Simulation summary

Calculations on TiTa3Zr2N6 (R32, #155) with PET-OMat-S (machine-learned potential) (remark: without LO-TO splitting) yield a highest phonon wavenumber at q = 0 (without LO–TO splitting) of 655 cm^-1. Calculations on Li2MgCdBi2 (P-4m2, #115) with DFT-LDA yield a mean atomic volume of 25.2 Å³ per atom. With r²SCAN, we obtain for MgCdGe2P3As (P1, #1) a ΔE_f of -0.28 eV per atom. Calculations on alpha-SnS (Pnma, #62) (-1% (100) biaxial strain) with r²SCAN yield a longest S bond length in the first coordination shell of 2.636 Å and a strain perpendicular to the (100) plane of 0.756 %. With r²SCAN, we obtain for Ba3Ca (Cmmm, #65) a ΔE_f of 0.03 eV per atom. Calculations on Ti2Zn (P63/mmc) with AM05 yield a mean atomic volume of 15.6 Å³ per atom. Calculations on Mg3Sn3S2Se4 (P-3m1, #164) with GGA-PBEsol yield a ΔE_f of -0.86 eV per atom. Calculations on MgHg2Zn3S6 (P3m1, #156) with optPBE-vdW yield a CBM effective mass of 0.12 mₑ.